Calculated properties

| compound | symmetry | system | method | theoretical smallest direct gap [eV] |
|---|---|---|---|---|
| CdPb4S3Se2 | I4/mmm | on the lattice of MgPb4S3Se2 | MS-PBEl | 1.008 |